{"compound": "Hg₂STe₂Zn", "space_group": "P3m1", "system": "substitutional copper impurity at the mercury site (CuHg) (next to 4 Te), 1 of 8 replaced", "method": "HSE06 hybrid DFT", "computed E_gap (HOMO-LUMO) [eV]": 0.000}
{"compound": "ZnSe (zinc(II) selenide)", "space_group": "P4₂/mnm", "system": "substitutional phosphorus impurity at the selenium site (PSe), 1 of 16 replaced", "method": "HSE06 hybrid DFT", "computed E_gap (HOMO-LUMO) [eV]": 0.000}
{"compound": "GaAl3N3P", "space_group": "Amm2", "system": "neutral P vacancy, 64-atom cell", "method": "DFT (PBEsol)", "remark": "doubtful: the moment doesn't fit the electron count, so bands are partly filled on this k-mesh", "computed E_gap (HOMO-LUMO) [eV]": 0.000}
{"compound": "CuFeO₃", "space_group": "R3̄", "system": "neutral iron self-interstitial (Feᵢ), 40-atom supercell", "method": "r2SCAN+rVV10", "remark": "not the ground state", "computed E_gap (HOMO-LUMO) [eV]": 0.000}
{"compound": "AlCOY", "space_group": "R3̄m", "system": "neutral aluminum-site vacancy (VAl), 32-atom supercell", "method": "r2SCANh", "computed E_gap (HOMO-LUMO) [eV]": 0.000}
{"compound": "1T-hafnium diselenide", "system": "substitutional rhenium impurity at the hafnium site (ReHf), 1 of 18 replaced", "method": "DFT-LDA", "computed E_gap (HOMO-LUMO) [eV]": 0.000}
{"compound": "Ni3Pb2S2", "space_group": "R-3m", "method": "WC", "computed E_gap (HOMO-LUMO) [eV]": 0.000}
{"compound": "Hf₃S₂SeTe₃", "system": "neutral selenium-on-tellurium antisite (SeTe) in a sheet, 36-atom supercell", "method": "DFT (PBEsol)", "computed E_gap (HOMO-LUMO) [eV]": 0.000}
{"compound": "ordered Hg₀.₆₂₅Zn₀.₃₇₅Te", "space_group": "P1", "system": "substitutional arsenic impurity at the tellurium site (AsTe) (site 2 of 8), 1 of 16 replaced", "method": "DFT (PBEsol)", "computed E_gap (HOMO-LUMO) [eV]": 0.000}
{"compound": "Cs2NaCeCl6", "space_group": "Fm-3m", "system": "Rb substituting for Cs, 1 in 8", "method": "HSE06 hybrid DFT", "computed E_gap (HOMO-LUMO) [eV]": 4.811, "total spin moment per cell [μ_B]": 4, "largest atomic spin magnetic moment [μ_B]": 0.975}
{"compound": "NaAlPb2O6", "space_group": "R3", "system": "neutral Na-on-Al antisite, 40-atom cell", "method": "DD-r2SCANH", "computed E_gap (HOMO-LUMO) [eV]": 1.925, "total spin moment per cell [μ_B]": 2, "largest atomic spin magnetic moment [μ_B]": 0.553}
{"compound": "Te2Se", "space_group": "R3m", "system": "Bi substituting for Se, 1 in 16", "method": "rVV10", "computed E_gap (HOMO-LUMO) [eV]": 0.000}
{"compound": "ordered In₀.₆Al₀.₄As₀.₂Sb₀.₈", "space_group": "Imm2", "system": "neutral antimony-on-indium antisite (SbIn) (site 3 of 3), 30-atom supercell", "method": "DD-RSH-CAM", "computed E_gap (HOMO-LUMO) [eV]": 0.222}
{"compound": "In4GaAs3Sb2", "space_group": "Cm", "system": "neutral In vacancy (site 4 of 4), 30-atom cell", "method": "HSE06 hybrid DFT", "computed E_gap (HOMO-LUMO) [eV]": 0.000}
{"compound": "Br₆MnNa₂Pb", "space_group": "R3", "system": "neutral lead-on-bromine antisite (PbBr) (site 2 of 2), 30-atom supercell", "method": "DFT (PBEsol)", "computed E_gap (HOMO-LUMO) [eV]": 0.318}
{"compound": "As₄GaIn₅Sb₂", "space_group": "Pmm2", "method": "DFT (PBEsol)", "computed E_gap (HOMO-LUMO) [eV]": 0.000}
{"compound": "Ti3Al", "space_group": "P63/mmc", "system": "Re substituting for Ti, 1 in 18", "method": "WC", "computed E_gap (HOMO-LUMO) [eV]": 0.000}
{"compound": "W3MoS6Te2", "space_group": "P-6m2", "system": "neutral Mo-on-W antisite (next to 6 Te), 36-atom cell", "method": "HSE06 hybrid DFT", "computed E_gap (HOMO-LUMO) [eV]": 0.063}
{"compound": "orthorhombic calcium zirconium oxide", "space_group": "Pnma", "system": "substitutional strontium impurity at the zirconium site (SrZr), 1 of 8 replaced", "method": "LC-ωPBE", "computed E_gap (HOMO-LUMO) [eV]": 7.768, "total spin moment per cell [μ_B]": 2, "largest atomic spin magnetic moment [μ_B]": 0.824}
{"compound": "Sb₂Te₃ (antimony tritelluride)", "space_group": "Fdd2", "method": "DFT (PBEsol)", "computed E_gap (HOMO-LUMO) [eV]": 0.000}
{"compound": "Cr3GaHfSe8", "space_group": "R3m", "system": "neutral F interstitial, 26-atom cell", "method": "TPSSh", "remark": "doubtful: the moment doesn't fit the electron count, so bands are partly filled on this k-mesh", "computed E_gap (HOMO-LUMO) [eV]": 0.000, "total spin moment per cell [μ_B]": 18.5, "largest atomic spin magnetic moment [μ_B]": 3.375}
{"compound": "tetradymite-type Bi₂SeTe₂", "space_group": "R3̄m", "method": "DFT-LDA", "computed E_gap (HOMO-LUMO) [eV]": 0.000}
{"compound": "ordered In₀.₇₅Ga₀.₂₅As", "space_group": "R3m", "system": "neutral fluorine interstitial defect (Fᵢ), 48-atom supercell", "method": "DFT-LDA", "computed E_gap (HOMO-LUMO) [eV]": 0.000}
{"compound": "InGa3AlSb5", "space_group": "Cm", "system": "neutral In interstitial, 30-atom cell", "method": "optB88-vdW", "computed E_gap (HOMO-LUMO) [eV]": 0.000}